First-principles data

crystal & space group & system & method & remark & result \\
\hline
HfTi2N2 & Immm, no. 71 & - & r2SCAN & without LO-TO splitting & highest phonon wavenumber at q = 0 (without LO–TO splitting) 603 cm-1 \\
RhPt3 & I4/mmm & - & LDA+SOC & - & electronic density of states near the Fermi level (within about 0.2 eV) 1.730 states/eV per atom \\
zirconium monogermanide & P63/mmc, no. 194 & - & WC & doubtful: it includes the strain energy of another functional's geometry & E − E(Fm-3m) 193.2 meV per atom \\
Zr5TaPd2Zn4 & I4/mmm, no. 139 & - & PBEsol & - & theoretical bandgap energy 0.00 eV \\
ZnSnSSe & R-3m & - & PET-MAD-S 1.6 (machine-learned potential) & - & bulk elastic modulus 69 GPa \\
NiPtAl2 & P4/mmm, no. 123 & +1.6% uniaxial strain along [001], other dimensions held & LDA & - & electronic density of states near the Fermi level (within about 0.2 eV) 0.434 states/eV per atom; average vF 6.385 10⁵ m/s \\
Li2InGaSeTe3 & P1, no. 1 & at 6 GPa & r2SCAN & - & mass density 6.092 g/cm^3; mean distance to the closest neighbouring atom 2.580 angstrom; average Li-site bond length (first coordination sphere) 2.811 angstrom \\
CsNa2ScP2O8 & P-3m1, no. 164 & - & SevenNet-l3i5 (machine-learned potential) & without LO-TO splitting & highest phonon wavenumber at q = 0 (without LO–TO splitting) 1116 cm-1 \\